First-principles data

| compound | space group | method | remark | heat of formation [eV/atom] |
|---|---|---|---|---|
| rhombohedral HfZnO3 | R3c | GGA-PBEsol | - | -2.73 |
| rhombohedral Zn2PdMg4 | R-3m | MS2 | doubtful: it includes the strain energy of another functional's geometry | -0.21 |
| rhombohedral Ti3HfC3Si | R3m | mBEEF | doubtful: it includes the strain energy of another functional's geometry | -0.87 |
| monoclinic Sn2HfS2Te2Se2 | C2/m | rev-vdW-DF2 | - | -0.56 |
| hexagonal GaHf4C2Te | P-6m2 | GGA-PBEsol | - | -0.84 |
| triclinic C14H14N4Se6 | P-1 | rVV10 | - | 0.03 |
| triclinic C18H10S4 | P-1 | HSE06+D3(BJ) | - | 0.06 |
| CF5NS2 | P-1 | GAM | doubtful: it includes the strain energy of another functional's geometry | -0.96 |
| monoclinic YNa2AsO4 | P2/m | optB88-vdW | doubtful: it includes the strain energy of another functional's geometry | -2.25 |
| NbPt | P4/nmm | SevenNet-l3i5 (machine-learned potential) | - | -0.54 |
| BaNbB4 | P6/mmm | LDA | - | -0.38 |
| tetragonal SnGe2SiS8 | P-4 | GGA-PBEsol | - | -0.42 |